At the PBE0 level, potassium aluminum molybdate (P-3m1, #164) shows a magnetic moment of 0.00 μB/atom.

According to r2SCAN+rVV10, orthorhombic iron(II) disulfide has a magnetic moment of 0.00 μB/atom.

According to r2SCAN+rVV10, LaLuSi (I4/mmm, #139) has a magnetic moment of 0.31 μB/atom.

According to DFT-r2SCAN, Ba2ScGaO5 (Imma) has a magnetic moment of 0.00 μB/atom.

At the DFT-r2SCAN level, ordered Mg0.5Zn0.5O (C2/m, #12) shows a magnetic moment of 0.00 μB/atom.

According to r2SCAN+rVV10, Y2NiBr (Pnma, #62) has a magnetic moment of 0.10 μB/atom.

At the DFT (LDA) level, Ti3Nb2Sn3 (P63/mcm) shows a magnetic moment of 0.00 μB/atom.

According to DFT-PBE, OsRh3 (R-3m) has a magnetic moment of 0.00 μB/atom.

At the DFT-PBE level, B1 scandium antimonide shows a magnetic moment of 0.00 μB/atom.

According to r2SCAN+rVV10, Pt3PbH (Pm-3m) has a magnetic moment of 0.00 μB/atom.

At the HSE06+D3 level, Nb6Mo3O18(SeO3)4(SeO4)2 (Cm, #8) shows a magnetic moment of 0.00 μB/atom.

According to DFT-r2SCAN, BeZrTe (I4/mmm, #139) (remark: the magnetic order is undecided) has a magnetic moment of 0.00 μB/atom.